Simulation summary

compound; space group; system; functional; remark; total magnetic moment per atom [μ_B/atom]
RuCo2Ag (11-20) surface; P3m1, no. 156; slab thickness = 3.9 Å; DFT (LDA); -; 0.97
Zr2VSe6; C2/m, no. 12; -; rVV10; -; 0.13
LaCrAs2 (11-20) surface; R-3m, no. 166; slab thickness = 8.0 Å; DFT-HSE06; -; 0.76
Co3AuSn2; -; (10-10)-cut slab, ~11 Å thick, indexed on the ordered crystal's axes, outermost Sn replaced by In; DFT-PBEsol; -; 0.39
L12 VPd3 (1 1 1) surface; -; slab thickness = 6.6 Å; BEEF-vdW; -; 0.45
Mn4Rh4CoIr3Si4; P-43m, no. 215; -; DFT-r2SCAN; -; 1.25
Co4Pt3Ni (0 1 0) surface; Immm, no. 71; slab thickness = 5.6 Å; HISS; doubtful: the cells may be in different spin or electronic states, so their differences needn't come from the stated change; 1.32
K2NaCrF6 (1 1 0) surface; Fm-3m, no. 225; slab thickness = 8.8 Å; DFT (LDA); -; 0.30
NaCl-type PuBi (1 1 0) surface; -; slab thickness = 6.7 Å; DFT-PBEsol; not the ground state; 2.61
CrCo3; Pm-3m; -; DFT-PBEsol; -; 0.05
YFeF6; Fm-3m; (110) surface, 8.7 Å film; r²SCAN+rVV10; -; 0.61
Co3Pd2Ni3; R3m, no. 160; -; N12; -; 0.90
CrIr (1 1 0) surface; P4/mmm, no. 123; slab thickness = 16.8 Å; DFT-r2SCAN; doubtful: the cells may be in different spin or electronic states, so their differences needn't come from the stated change; 1.18
Pu2Zn3Pd; R-3m, no. 166; -; DFT-HSE06; not the ground state; 1.80
Fe2P2O7; -; (010)-cut slab, approximately 12 Å thick; DFT-PBEsol; -; 0.73
BaIrSbO6 (11-20) surface; P312, no. 149; slab thickness = 8.0 Å; BLYP; -; 0.07